Simulation summary

Compound  Case  Theory  Remark  Initial-state adsorption energy ΔE_ads (negative if energetically favourable) [eV]  Reaction energy with reactants and products at infinite separation [eV]  ΔE_rxn from separated reactants to products still adsorbed on the surface [eV]  Desorption energy E_des of the gaseous product [eV]
Si(100)-(2×1) fully terminated by H–Si–Si–NH2 dimers, all oriented the same way along the row  reaction N-H* + GaMe3 → N-GaMe2* + CH4 (first ligand exchange), simulation cell of area 1.18 nm²  r2SCAN+rVV10  not checked against measurements  -1.03  -1.47  -1.64  0.17